| Formula | Space group | System | Functional | Remark | Result |
|---|---|---|---|---|---|
| IrH* → Ir* + H* on Ir(111) | - | - | rev-vdW-DF2 | - | Ir–H distance in the transition state, breaking bond 2.80 Å; imaginary frequency of the transition state (magnitude, rigid slab) 110 cm-1; net adsorbate charge at the transition state from Bader analysis -0.09 e; ΔE<sub>ZPE</sub>‡ for the forward reaction -0.04 eV |
| Σ13 (320)[001] symmetric tilt grain boundary in fluorite CoSi2 | - | - | RPBE | not checked against measurements; may include another fault beside the boundary; a lower structure may exist; may depend on the cell's size | interfacial energy of the grain boundary 0.906 J/m² |
| bare ruthenium(0001) | - | reaction Si(nBu)(OH)3 → Si(nBu)(OH)2* + OH* (Si(nBu)(OH)3 = butyltrihydroxysilane), 1.01 nm² cell | r2SCAN+rVV10 | - | Si–O separation at the saddle point for the bond that breaks 2.24 Å; lower limit of the transition-state imaginary frequency 167 cm-1 |
| Ge–O bond cleavage in Ge(OH)<sub>3</sub>-OGe(OH)<sub>3</sub> (GeO<sub>2</sub> cluster model) by two HF molecules in aqueous solution | - | 3 further explicit waters, etchant at 1 mol/L, its parts already together, associative path | ωB97M-V/C-PCM//B3LYP-D4 | this method missed its lab check; the change with temperature is unreliable | log₁₀(k<sub>TST</sub>/s⁻¹) per bond (80 °C, [preassociated etchant] = 1 M) 3.6 |
| Rh | #225 | in shear on (110) along [001], other stresses relaxed | GGA-PBEsol | not checked against measurements; in r2SCAN an instability sets in before the peak | engineering shear strain at peak shear stress 28 % |
| amorphous SiCN:H with a hydrogen content of 39 at.% (simulation cell Si<sub>36</sub>N<sub>22</sub>C<sub>28</sub>H<sub>54</sub>) | - | reaction Si-C + H2 → Si-H + H-C of one molecule with one Si-C bond, at one 1.89 Å bond picked for a low product, with the attacked Si bonded to 1 H, 1 N and 2 C, and the leaving C to 1 H and 3 Si at angles of 90°, 110° and 146° to the bond | r2SCAN on r2SCAN+rVV10 geometries | the same calculation in r2SCAN+rVV10 missed its lab check on reaction energies; the glass is a bond-switching model | E(product) − E(empty glass) − E(free molecule) -1.06 eV |
| the gas-phase reaction PH2(hmds) → PH + SiMe3(NHSiMe3) | - | hmds: bis(trimethylsilyl)amido | CCSD(T)//PBE0-D3(BJ) | not checked against measurements | 298 K reaction enthalpy 192.0 kJ/mol |
| dried amorphous SiO2, with strained, exposed Si and 1.4 free OH per nm² | - | C atom (in C4H10Al; bonded to 3 H and C; one of 2 alike) of reacted AlEt3 (split into C4H10Al (on O) and C2H5 (on Si)), coverage 0.69 per nm² | HSE06 ΔSCF on r2SCAN+rVV10 geometries | not checked against measurements; one small patch, and a learned potential made the glass; the surface is metastable, as it has a lower form; other products may be lower | C 1s core-level shift (CLS) referenced to the C atom with 3 H and one C as neighbors in an isolated triethylaluminum (TEA) molecule -0.24 eV |
| a-InGaZnO (In:Ga:Zn = 5:1:3) | - | 12 O atoms (those within 4 Å of the defect) at interstitial H (charge -1; as H on metal; nearest metals In at 2.0 Å, In at 2.1 Å, In at 2.3 Å, Zn at 2.8 Å and Ga at 3.4 Å) | r²SCAN | not checked against measurements; a learned potential made the glass; usually not the lowest form at this charge; without the cell's charged background, about 0.2 eV higher per unit of positive charge | initial-state ⟨E<sub>B</sub>(defect) − E<sub>B</sub>(no defect)⟩ for the O 1s level of the same atoms 0.04 eV |
| dissociation of adsorbed SiH<sub>3</sub>N(CH<sub>3</sub>)<sub>2</sub> into adsorbed SiH<sub>2</sub>N(CH<sub>3</sub>)<sub>2</sub> and H on CH<sub>2</sub>CHCH<sub>2</sub>-precovered Ni/Si-terminated NiSi(111) (1.7 CH<sub>2</sub>CHCH<sub>2</sub>/nm²) | - | 1.16 nm² cell | r2SCAN+rVV10//rev-vdW-DF2 | the same calculation in rev-vdW-DF2 missed its lab check on clean surfaces' barriers | TS energy vs. gas-phase reactant -1.01 eV |
| non-crystalline In-Zn oxide of metal composition In:Zn = 1:1 | - | Zn atom (bonded to 4 O at 1.95 to 2.12 Å), defect-free, quenched sample 1 | r2SCAN with semicore states | such values missed their lab check; a learned potential made the glass; the sign means little, as η is near 1 | ⁶⁷Zn quadrupolar coupling constant C_Q 19.6 MHz |
| amorphous InGaZnO4 (cooled at 270 K/ps) | - | O atom (bonded to 1 In, 1 Ga and 1 Zn; 2.72 Å from the defect) at an O vacancy (charge +2; the missing O was bonded to 2 In and 2 Zn; nearest metals In at 2.4 Å, Zn at 2.4 Å, In at 2.4 Å, Zn at 2.5 Å and Zn at 3.2 Å) | r²SCAN | not checked against measurements; a learned potential made the glass; without the cell's charged background, about 0.2 eV higher per unit of positive charge; with the core hole its sign may differ | initial-state contribution to the O 1s binding energy shift from the average over O atoms in the defect-free film -0.21 eV; change in the atom's initial-state O 1s binding energy on introducing the defect -0.16 eV |
| 3C-SiC crystal (F-43m) with 1.8×10²¹ antimony atoms per cubic centimeter incorporated on 3.7% of its silicon sites | - | periodic array of neutral dopants, at the undoped r2SCAN lattice, no spin-orbit coupling | r²SCAN | not checked against measurements | doped-to-undoped band velocity ratio at the Fermi surface, corrected for supercell band folding 0.99; Bloch character of the unfolded band at the Fermi energy 99 %; Sb band character at E<sub>F</sub> 9.1 %; host band weight on the substitution site before doping (at the Fermi surface) 2.6 % |
| metal-ferroelectric-metal stack of (001)-oriented P4mm KNbO<sub>3</sub> and Rh(001) electrodes at zero bias | - | 17 cation planes thick, ending in KO, fcc Rh strained to fit the film, abrupt single-domain model, at the interface that the polarization points toward | r2SCAN+rVV10 | not checked against measurements | interface distance d from the film's terminal cations to the electrode's first atomic layer 2.56 Å; buckling of the first electrode layer 0.31 Å; electrode Bader charge (half nearest the interface) 0.65 e/nm²; mean Bader charge q<sub>Bader</sub> of the film's outermost O -1.13 e; greatest out-of-plane protrusion of the film's O atoms past its interfacial cation layer 0.22 Å |
| first transition state in the aqueous oxidation of the Si-Si bond of Si(OH)-Si across the dimer of a nine-atom cage cut from Si(100) and capped with H (a cluster model of silicon) by H2O2 | - | 3 further explicit waters, etchant at 1 mol/L, multistep oxidation; at this point: Si-O forms and H transfer | ωB97M-V/SMD//B3LYP-D4 | - | Wiberg bond index (WBI) for the Si-Si bond to the departing group 0.90; net atomic charge of the silicon centre from intrinsic atomic orbitals 0.68 e; leaving Si atom charge (IAO) -0.01 e; Wiberg bond index of the forming Si–O bond 0.32 |
| solid Ga<sub>2</sub>O<sub>3</sub> | C2/m | etch reaction 1/2 Ga2O3(s) + 3 CH3COOH(g) → Ga(CH3COO)3(g) + 1.5 H2O(g) | r2SCAN+rVV10 | - | energy of the overall reaction per atom removed 0.32 eV |
| bare tungsten(110) | - | reaction C3H7Si* → C3H7* + Si* at a full inhibitor layer of trichloro(propyl)silane (bound by Si(nPr)Cl3 → SiC3H7* + 3 Cl*; 1.3 per nm²), 1.48 nm² cell | r2SCAN+rVV10 | - | Si–C separation at the saddle point for the bond that breaks 2.29 Å; lower limit of the transition-state imaginary frequency 315 cm-1; ΔZPE‡ -0.12 eV |
| CHCHCHCHCHO/Ni(111) | - | - | RPBE//rev-vdW-DF2 | the same calculation in rev-vdW-DF2 missed its lab check | formation energy referenced to gas-phase CH<sub>4</sub>, H<sub>2</sub>O and H<sub>2</sub> 7.40 eV |
| zinc-blende CSi | - | Cu-for-Si substitution, in its lowest form at each charge | r²SCAN | the spin is unsure; not checked against measurements | relaxation volume ΔV<sub>rel</sub> of the -1 charge state, Fermi energy at the valence band edge 3.6 Å³; relaxation volume at charge -1, Fermi level at the bottom of the conduction band 4.0 Å³; dE_f/dε_∥ ((001) biaxial strain, tension positive, charge state -1, E<sub>F</sub> = E<sub>VBM</sub>) -68 meV/%; dE_f/dε for uniaxial stress ∥ [110] (ε > 0 in tension, q = -1, E<sub>F</sub> = E<sub>VBM</sub>, min. over orientations) -48 meV/%; upper limit over orientations of the formation energy vs. tensile strain slope, uniaxial stress along [110], charge -1, Fermi energy at the valence band edge -24 meV/% |
| HfSiO4 on Si(001) | - | Si dangling bond (backed by three Si) (charge -1; 0.3 Å into the Si from the interface; nearest its centre are Si at 0.0 Å, Si at 2.4 Å and Si at 2.4 Å) in a stack | PBEsol on HSE06 geometries | atoms' shifts narrowly missed their lab check; one small model of the interface | defect-induced initial-state O 1s core-level shift for one atom 3.9 Å from the defect center -0.15 eV; initial-state contribution to the defect-induced Si 2p binding-energy shift ΔE<sub>B</sub>, averaged over 3 atoms at a distance of 4.0 Å from the defect center -0.29 eV; initial-state contribution to the defect-induced Si 2p binding-energy shift ΔE<sub>B</sub>, averaged over 2 atoms at a distance of 4.1 Å from the defect center -0.28 eV; defect-induced initial-state O 1s core-level shift for one atom 4.2 Å from the defect center -0.27 eV; defect-induced initial-state O 1s core-level shift for one atom 4.3 Å from the defect center -0.15 eV |
| cleavage of hydrogen from surface-bound AlHF, with AlF and H both staying adsorbed, on RuAl(100) terminated by aluminum | - | - | RPBE//rev-vdW-DF2 | this method puts whole depositions too far uphill | surface reaction energy ΔE, each adsorbate in its own cell 0.53 eV |
| Pca21-phase ZrO<sub>2</sub> doped with 6.25% Y and 3.12% Ge (cation-site basis) and containing 1.56% compensating O vacancies (O-site basis) | - | stress-free, one quasi-random Zr29Y2GeO63 cell, single domain, axis 1 the long one and 3 along the polarization as counted from fluorite | HSE | not checked against measurements | C<sub>11</sub> 309 GPa; C<sub>22</sub> 386 GPa; C<sub>33</sub> 389 GPa; C<sub>23</sub> 128 GPa; C<sub>13</sub> 99 GPa; C<sub>12</sub> 124 GPa |
| wurtzite-structure AlN with 8.33% of its cation sites occupied by B | - | (0001) film at 0% biaxial strain, one quasi-random Al44B4N48 cell, uniform polarization reversal through the layered hexagonal structure | r²SCAN | the same calculation in r2SCAN+rVV10 missed its lab check; real films switch at far lower fields | E<sub>c</sub> (intrinsic, max. path slope, forward) 36.3 MV/cm; homogeneous-switching coercive field from the path's steepest slope, backward 36.7 MV/cm |
| an intermediate of the gas-phase ligand exchange BCl3 + Al(N(CH3)2)3 → BCl2N(CH3)2 + Al(N(CH3)2)2Cl | - | singlet, with both the old and the new bonds | ωB97X-D3(BJ) | - | S − ΣS(free reactants) at 298 K, 1 bar -184.7 J/(mol K); total Hirshfeld charge of the reactant 1 fragment -0.14 e |
| amorphous In<sub>2</sub>O<sub>3</sub> | - | O atom (of a hydroxyl; neighbours In at 2.18 Å (which has 6 O), In at 2.18 Å (5 O), In at 2.57 Å (6 O); H at 0.970 Å; 0.97 Å from the defect) at interstitial H (charge +1; as a hydroxyl; nearest metals In at 2.6 Å, In at 2.6 Å, In at 2.8 Å, In at 2.8 Å and In at 3.5 Å), 1 eV broadening, energy scale calibrated to ZnO's measured peak | LAK with a full core hole on r2SCAN geometries | not checked against measurements; a learned potential made the glass | oxygen K-edge photoabsorption cross section at peak 1 of 2 1.67 Mb; oxygen K-edge photoabsorption cross section at peak 2 of 2 0.67 Mb |
| cubic diamond (C) | - | Fe interstitial, charge +1, 1 unpaired electron, no free-carrier scattering, 1e20 defects/cm³ | HSE06 (partly with r2SCAN force constants) + T-matrix and Boltzmann transport | the same calculation in r2SCAN missed its lab check on dopants that give free carriers; leaves out scattering by the defect's spin or reorientation; from a small supercell, whose images affect the defect strongly | defect contribution to the mean phonon scattering rate at 4 THz 10 ns⁻¹; defect contribution to the mean phonon scattering rate at 6 THz 410 ns⁻¹; defect contribution to the mean phonon scattering rate at 8 THz 340 ns⁻¹; defect contribution to the mean phonon scattering rate at 12 THz 170 ns⁻¹; defect contribution to the mean phonon scattering rate at 16 THz 230 ns⁻¹; defect contribution to the mean phonon scattering rate at 24 THz 200 ns⁻¹ |
| gas-phase reaction InMe3 + H2S → InMe2(SH) + CH4 | - | - | CCSD(T)//PBE0-D3(BJ) | not checked against measurements | 298 K reaction enthalpy -124.9 kJ/mol |
| Pd_6 cluster on 1L-WSe<sub>2</sub> | - | lowest form found, unreacted with the surface | rev-vdW-DF2 | the same calculation in r2SCAN+rVV10 missed its lab check | −E<sub>form</sub> per atom of the adsorbed cluster, relative to isolated adatoms (positive = stable) 0.49 eV; energy to remove one atom from the cluster as an isolated adatom 0.77 eV; energy per atom above the bulk-metal reference 1.57 eV; per-atom atomization energy of the supported cluster, to free atoms and the bare surface 2.46 eV; fragmentation energy into adsorbed clusters of 4 and 2 atoms 1.42 eV; fragmentation energy into adsorbed clusters of 3 and 3 atoms 1.58 eV |
| non-crystalline Ga-Zn oxide of metal composition Ga:Zn = 2:1 | - | Ga atom (with a share of the trapped electrons; neighbours O at 1.88, 1.90 and 1.99 Å; nearest metal Ga at 2.40 Å; 3.27 Å from the defect) at an O vacancy holding one H (charge -1; as H on metal; the missing O was bonded to 3 Ga; nearest metals Ga at 1.9 Å, Ga at 1.9 Å, Ga at 2.3 Å, Zn at 3.2 Å and Ga at 3.3 Å) | r2SCAN ΔSCF | not checked against measurements; a learned potential made the glass; metals trap two of the electrons, and in HSE06 such forms are almost never as stable as charge +1; without the cell's charged background, about 0.2 eV higher per unit of positive charge | Ga 2p binding energy relative to the average for gallium in the defect-free film -0.61 eV |
| reaction CH<sub>3</sub>CHCH<sub>2</sub>* + O* → CH<sub>2</sub>CHCH<sub>2</sub>* + OH* on the Cu(111) surface | - | - | harmonic transition-state theory on r2SCAN+rVV10//rev-vdW-DF2 | the same calculation in rev-vdW-DF2 missed its lab check on barriers | log10 of the reverse rate coefficient in s⁻¹ per surface site at 300 °C, for unit coverages of the reacting species 6.1 |
| amorphous AlF3 | - | reaction Al* + 3 F* + Sn(acac)2(g) → Al vacancy + AlF2(acac)(g) + SnF(acac)(g) at a top Al atom (originally bonded to 5 F), 1.39 nm² cell | RPBE//r2SCAN+rVV10 | r2SCAN+rVV10 missed its lab check on which materials etch; one site of one small amorphous model | energy of the overall reaction per atom removed 0.97 eV |
| Cr + Ag system (two neutral atoms in free space) | - | lowest electronic state found, spin-unrestricted | scalar-relativistic CCSD(T) | unlike r2SCAN's | 2M_S at R = 1.3 Å 1 |